First-principles data

Calculations on the elementary step CHCCHCCHCHO* + * → CHCCHCCHCO* + H* on Ru(0001) with rev-vdW-DF2 yield a carbon-hydrogen distance in the activated complex (bond being broken) of 1.50 Å, a modulus of the imaginary harmonic frequency of the transition structure on a rigid slab of 673 cm-1, a q_ads(TS), net Bader charge of -1.37 e and a ΔZPE‡ (forward) of -0.09 eV.
Calculations on cyclo[C(CH₂CH₃)CH₂CH₂CHCHCH]_ads → cyclo[C(CH₂CH₃)CH₂CHCHCHCH]_ads + H_ads at the molybdenum (110) surface with rev-vdW-DF2 yield a carbon-hydrogen distance in the activated complex (bond being broken) of 1.49 Å, a modulus of the imaginary harmonic frequency of the transition structure on a rigid slab of 886 cm-1, a q_ads(TS), net Bader charge of -1.18 e and a ΔZPE‡ (forward) of -0.12 eV.